[harmonic transition-state theory on r2SCAN+rVV10//rev-vdW-DF2] reaction Cu(iPr-amd)* → Cu* + iPr-amd* on Al-terminated θ-CuAl2(001) precovered with 16.4 H per nm², 1.83 nm² cell, iPr-amd: N,N'-diisopropylacetamidinate (remark: the same calculation in rev-vdW-DF2 missed its lab check on clean surfaces' barriers; the surface itself rearranges; the layer rearranges into a higher form than its reference, and a lower one may exist; may include a further rebuilding of the surface; the barrier may be far too high, as the top wasn't joined to the reactant; any barrier to entering the layer is left out; no saddle, as the path falls straight to the products; may be too fast, as any rise to the separated fragments isn't counted): log10 of the reaction probability per collision from the gas (300 °C, if the layer doesn't block it) = 0.0
[DFT (r2SCAN)] amorphous mixed oxide of indium, gallium and zinc in the atomic proportions 2:1:2, O atom (bonded to 2 Ga and 1 Zn at 1.83 to 2.00 Å), melt-quench model no. 6, without defects (remark: such values missed their lab check; a learned potential made the glass): quadrupole coupling C_Q of ¹⁷O = 4.75 MHz, field-gradient asymmetry η = 0.39
[DFT-PBEsol] lone Cr ad-atom on Pd(100) (remark: the same calculation in r2SCAN+rVV10 missed its lab check on metal adatoms): adsorption energy from the free atom (negative if bound) = -3.975 eV
[RPBE//rev-vdW-DF2] SiClF₃(ads) → SiClF₂(ads) + F(ads) on CoSi₂(110) with mixed Co/Si termination (remark: not checked against measurements): reaction energy (each species adsorbed separately) = -0.16 eV
[r2SCAN on r2SCAN+rVV10 geometries] bare Ir(111), surface Ir atom (bonded to 9 Ir, and to C of the adsorbate; 0.1 Å above the adsorbate-free surface's top heavy atom; one of 2 alike) beside intact adsorbed CoCp2, coverage 0.98 per nm² (remark: partly dissociated, with a bond stretched by over 18%; may be in another magnetic state): Bader charge of Ir (ground state) = 0.04 e, Bader charge of Ir (with the core hole, counting its charge) = -0.13 e, range of the initial-state Ir 4f7/2 shifts over the like atoms (highest less lowest) = 0.07 eV
[RPBE//rev-vdW-DF2] reaction Al(CH3CH(CH2)CH3)3* → Al(CH3CH(CH2)CH3)2* + CH3CH(CH2)CH3* on Al/Ni-terminated NiAl(110) precovered with 1.2 iPr-amd per nm², 1.64 nm² cell, iPr-amd: N,N'-diisopropylacetamidinate (remark: it may split as it lands; getting through the layer probably has a higher barrier; the reactant is unbound in this method, so this means little): activation barrier from the adsorbed reactant = 1.90 eV
[r2SCAN+rVV10] Ge(100)-(2×1), with one H on each dimer atom, band of the Ge-H stretch of GeH bonded to three Ge (one mode per cell) at the reacting site before the step Ge-H* + Hf(NEtMe)4 → Ge-NEtMe* + HfH(NEtMe)3, 1.3 nm² cell: mean length of the stretching bonds = 1.541 Å, Cartesian force constant between the bond's two atoms (along the bond) = 15.0 eV/Å²
[DFT (r2SCAN)] amorphous Ga-Zn oxide (Ga:Zn = 1:1), O atom (bonded to 1 Ga and 3 Zn; 3.01 Å from the defect) at interstitial H (charge -1; as a hydroxyl; nearest metals Zn at 2.2 Å, Ga at 2.5 Å, Zn at 2.5 Å, Zn at 2.7 Å and Ga at 3.0 Å) (remark: such values missed their lab check; a learned potential made the glass; metals trap two of the electrons): quadrupole coupling C_Q of ¹⁷O = 3.00 MHz, field-gradient asymmetry η = 0.31
[HSE06 on r2SCAN geometries] amorphous mixed oxide of indium, gallium and zinc in the atomic proportions 3:1:1, Ga atom (bonded to 4 O; 3.31 Å from the defect) at an O vacancy holding one H (charge -1; as H on metal; the missing O was bonded to 2 In and 2 Zn; nearest metals Zn at 1.7 Å, Zn at 1.9 Å, In at 2.4 Å, Zn at 2.5 Å and Ga at 3.2 Å) (remark: such values missed their lab check; a learned potential made the glass; it may ionize in a larger cell; metals trap two of the electrons, and in HSE06 such forms are almost never as stable as charge +1; includes a lasting rearrangement of the glass): quadrupole coupling C_Q of ⁷¹Ga = 17.0 MHz
[r2SCAN+rVV10] BPSG oxide with atomic ratios B/Si = 3/14 and P/Si = 2/14 (simulation cell Si₂₈B₆P₄O₇₅), reaction P=O + H2 → P(H)-OH of one molecule with one P=O bond, at one 1.46 Å bond picked for a low transition state, with the attacked P bonded to O at 1.46, O at 1.56, O at 1.57 and O at 1.58 Å, and the double bond's O to 1 P (remark: the glass is a bond-switching model): zero-point correction to the energy of the molecule beside the bond before it reacts (relative to the free gas and the empty glass) = 0.14 eV, zero-point correction to the reaction energy (from the free gas and the empty glass) = 0.32 eV
[rev-vdW-DF2] α-cristobalite SiO₂(101) surface with 2.4 trimethylsiloxy and 2.4 OH groups per nm², band of the rock of CH3 bonded to Si (the highest in wavenumber of 3 such; one mode per cell) at the reacting site after the step O-H* + HfCl4 → O-HfCl3* + HCl, slab model with a cell area of 1.6 nm² (remark: such values missed their lab check in r2SCAN+rVV10; one of several forms of this termination; the product may have lower forms): harmonic wavenumber = 870 cm-1
[hybrid DFT (HSE06)] ζ-niobium(V) oxide, Cu substitutional on Nb (remark: less sure for a partly filled d or f shell; the host's gap is unsure; this method missed its lab check): transition level above valence band (+3/+1) = 1.01 eV, transition level below conduction band (+3/+1) = 3.07 eV, transition level above valence band (+1/0) = 1.33 eV, transition level below conduction band (+1/0) = 2.75 eV, transition level above valence band (0/-3) = 1.81 eV, transition level below conduction band (0/-3) = 2.27 eV
[RPBE on r2SCAN geometries] Ta₂C (tantalum hemicarbide) in P3̄m1, interstitial Re (remark: not checked against measurements): solution energy (against bulk Re) = 7.04 eV
[ωB97M-V//ωB97X-D3(BJ)] oxidative addition of HI to Rh(C₂H₄)₂(acac) in the gas phase, giving RhH(C₂H₄)₂(acac)I, acac: acetylacetonate (remark: this method missed its lab check on transition metals' reaction enthalpies; a species has a lower, rearranged form): reaction enthalpy at 298 K = -29.7 kJ/mol, Gibbs energy of reaction at 100 °C and 1 bar = 20.2 kJ/mol, Gibbs energy of reaction at 200 °C and 1 bar = 33.9 kJ/mol, Gibbs energy of reaction at 300 °C and 1 bar = 47.6 kJ/mol, Gibbs energy of reaction at 400 °C and 1 bar = 61.2 kJ/mol
[r2SCAN+rVV10 with PBEsol's Born charges and ε∞] Sr₅Hf₄O₁₃ in Cmc2₁ (remark: not checked against measurements): static dielectric constant (at 0 K) = 25
[r2SCAN + T-matrix and Boltzmann transport] BN (boron nitride) in F4̄3m, Cu substitutional on B, net charge -1, 1 unpaired e⁻, 1E20 defects/cc, free-carrier scattering omitted (remark: this method missed its lab check on dopants that give free carriers; the defect's scattering is probably a little low; leaves out scattering by the defect's spin or reorientation; rough, as its electronic state depends on the k-points; the force constants are rough): mean phonon-defect scattering rate (3 THz) = 1.3 ns⁻¹, mean phonon-defect scattering rate (4 THz) = 12 ns⁻¹, mean phonon-defect scattering rate (6 THz) = 97 ns⁻¹, mean phonon-defect scattering rate (8 THz) = 280 ns⁻¹, mean phonon-defect scattering rate (12 THz) = 160 ns⁻¹, mean phonon-defect scattering rate (16 THz) = 150 ns⁻¹
[hybrid DFT (HSE06)] zinc-blende GaP in F-43m, Au on Ga's site, charge +1, spin 3/2, about Td symmetry, nucleus: P with 4 Ga at 2.36 Å, 9.74 Å from the atom with the most spin, mean of 12 alike (remark: the ground state is unsure): net spin on the atom (in its Voronoi cell) = 0.010 electrons, net p spin on the atom (in its PAW sphere) = 0.006 electrons
[DFT (r2SCAN)] amorphous Ga-Zn oxide (Ga:Zn = 2:1), O atom (bonded to 3 Ga; 3.41 Å from the defect) at interstitial H (charge -1; as a hydroxyl; nearest metals Ga at 2.4 Å, Ga at 2.4 Å, Ga at 2.7 Å, Zn at 2.8 Å and Ga at 3.1 Å) (remark: such values missed their lab check; a learned potential made the glass; metals trap two of the electrons; includes a lasting rearrangement of the glass): quadrupole coupling C_Q of ¹⁷O = 6.02 MHz, field-gradient asymmetry η = 0.42
[hybrid DFT (HSE06)] HfZrO4 in Pc, Rh on Hf's site, polar orthorhombic phase, Hf and Zr in alternate (001) planes, charge +1, spin 1, about C1 symmetry, nucleus: Zr with 7 O at 2.03 to 2.33 Å, 3.4 Å from the atom with the most spin (remark: hardly checked against measurements for such a metal; the isotropic part is numerically unsure by about 3 MHz; the isotropic part lacks core polarization): isotropic ⁹¹Zr hyperfine coupling a = -5.27 MHz
[r2SCAN ΔSCF] amorphous In-Zn oxide (In:Zn = 5:1), O atom (neighbours In at 2.10 Å (which has 5 O), In at 2.17 Å (6 O), In at 2.24 Å (6 O), In at 2.26 Å (6 O)), defect-free, quenched sample 4 (remark: not checked against measurements; a learned potential made the glass): core-level O 1s binding-energy shift (relative to its element's mean in the defect-free film) = 0.02 eV
[DFT (r2SCAN)] wurtzite aluminum nitride, B–vacancy defect pair (B_Al–Vac_N), charge -1, C1 symmetry, local vibrational mode: the only one, mostly of atoms other than the defect's B, in a phonon gap (remark: its lab check passed, but had no case like this): harmonic wavenumber = 596 cm-1, harmonic wavenumber (¹⁰B in place of ¹¹B at the defect's B) = 599 cm-1
[hybrid DFT (HSE06)] interstitial O near the a-HfO₂/a-In₃GaZn₂O₈ interface, on the a-In₃GaZn₂O₈ side, 5.4 Å from interface 2, bonds: 2 O at charge +2, 2 In and 1 Zn at charge -2 (remark: one site in one model; the defect moves or rebonds away from this site; its depth differs with its charge): net spin moment (charge state -2) = 0.00 μB, length of the O atom's shortest bond, to Zn (charge state -2) = 1.993 Å, intrinsic atomic orbital (IAO) charge of the O atom (charge state -2) = -0.98 e
[harmonic transition-state theory on optB88-vdW//rev-vdW-DF2] cleavage of CH₃CHCH₂* into CH₂CHCH₂* + H* on a δ-Ni₂Si(100) slab (cell axes b < a < c) terminated by Ni and pre-covered by 13.4 Si per nm², periodic surface cell of 1.05 square nanometres (remark: the same calculation in rev-vdW-DF2 missed its lab check on clean surfaces' barriers; the surface itself rearranges; the barrier may be too high, as the path starts above the reactants' lowest state): log10 of the forward rate constant in s⁻¹ (200 °C) = -1.2, log10 of the forward rate constant in s⁻¹ (300 °C) = 1.3, log10 of the forward rate constant in s⁻¹ (400 °C) = 3.2, log10 of the backward rate constant in s⁻¹ (300 °C, per site at unit coverages) = 2.0
[RPBE//r2SCAN+rVV10] initially clean TiN(100) after adsorption of 16.8 S atoms per nm², reaction S(g) → S(surface), in-plane supercell area: 0.71 nm2 (remark: not checked against measurements; a rebuilt layer, which a real surface needn't reach; the slab may be too thin): mean reaction energy (from zero up to this coverage) = -2.73 eV
[optB88-vdW on rev-vdW-DF2 geometries] bare Pt(111), ordered monolayer of the sulfonic acid C12H26O3S (R-SO3H → RSO3* + ½ H2, R = dodecyl) (remark: this kind of calculation missed its lab check; at one density or more, includes a rearrangement of the surface): packing density with the lowest energy per molecule (out of 3.75, 4.28 and 5) = 3.75 molecules/nm²
[PBEsol (partly with r2SCAN force constants) + T-matrix and Boltzmann transport] zinc-blende gallium(III) arsenide in F4̄3m, interstitial P, [defect] = 1×10²⁰ cm⁻³, q = -1, ignoring scattering from mobile carriers (remark: the same calculation in r2SCAN missed its lab check on dopants that give free carriers; the defect's scattering is probably a little low; from a small supercell, whose images affect the defect strongly): lattice thermal conductivity at 300 K (free paths limited by boundaries to 20 nm) = 4.38 W/(m K), lattice thermal conductivity at 300 K (free paths limited by boundaries to 100 nm) = 7.39 W/(m K), lattice thermal conductivity at 300 K (free paths limited by boundaries to 1000 nm) = 11.1 W/(m K)
[DFT-PBEsol] Co (cobalt) in P6₃/mmc, decohesion at a (0001) layer of tantalum atoms substituting for cobalt, Γ_Ta = 4.78 nm⁻² (1 per 4 primitive 2D cells), cell charge q = 0, cleaved between atomic planes spaced by 1.98 Å (remark: this method missed its lab check): change in the relaxed work of separation per Ta atom (its segregation energy from the crystal to the new surface, negative if it embrittles) = -0.04 eV, relative change in the relaxed work of separation (from the pure crystal's) = -0.6 %
[LAK ΔSCF on r2SCAN geometries] amorphous mixed oxide of indium, gallium and zinc in the atomic proportions 1:2:1, In atom (with a share of the trapped electrons; neighbours O at 2.07, 2.16 and 2.23 Å; nearest metal Ga at 2.64 Å; 1.25 Å from the defect) at an O vacancy (charge 0; the missing O was bonded to 1 In, 1 Ga and 1 Zn; nearest metals In at 1.3 Å, Ga at 1.7 Å, Zn at 3.2 Å, In at 3.4 Å and Zn at 3.5 Å) (remark: not checked against measurements; a learned potential made the glass; includes a lasting rearrangement of the glass): core-level In 3d binding-energy shift (relative to its element's mean in the defect-free film) = 0.23 eV
[transition-state theory on r2SCAN+rVV10] single Ti atom adsorbed at the B step edge (triangular microfacet) of Al(111) (remark: this method missed its lab check on barriers; the adatom is metastable, as it's lower once it enters or rearranges the surface; functionals disagree on its spin; the prefactor is assumed, and may be tenfold off): rate per path of hopping along the step's foot (25 °C) = 2.2e+08 s⁻¹, rate per path of hopping along the step's foot (100 °C) = 1.5e+09 s⁻¹, rate per path of hopping along the step's foot (250 °C) = 1.3e+10 s⁻¹, rate per path of hopping along the step's foot (400 °C) = 4.3e+10 s⁻¹
[DFT (r2SCAN)] interstitial O at the coincidence interface of tetragonal MoSi2(110) with O-terminated α-quartz SiO2(0001), energetically preferred interstitial site, solute coverage of one atom per 1.59 nm², surface unit cells matched 9:7, relative rotation 19°, 4.4% and 4% strain on SiO₂ (remark: not checked against measurements; an idealized interface, with no sites tried inside the SiO2; the partner has distorted): segregation energy from an interstitial site in bulk MoSi2 (negative if bound) = -4.90 eV
[r2SCAN+rVV10] zinc blende Zn0.67Mg0.33O with Zr on 4.17% of the cation sites and compensating vacancies on 4.17% of the cation sites, stress-free, one quasi-random Zn28Mg16Zr2O48 cell: effective coordination number of O = 3.8, mean bond length of O = 1.967 Å
[r2SCAN on HSE06 geometries] c-indium(III) oxide, C–Sn defect pair (C_O–Sn_In), q = 0, S = 1/2, 6-fold coordinated In site with a mean O–In distance of 2.18 Å, approximate C1 symmetry: net spin on all the C atoms = 0.70 electrons, net spin on all the In atoms = 0.06 electrons, net spin on all the O atoms = 0.24 electrons, net spin on all the Sn atoms = 0.00 electrons